* B at the Σ11 (113)[1-10] symmetric tilt grain boundary in fcc Ir, interstitial, 8.16 solute atoms/nm²: r2SCAN shortest B–Ir interatomic distance 2.12 angstrom, Bader charge of the B solute 0.39 e, Δδn (normal expansion, relative to clean GB) 0.38 angstrom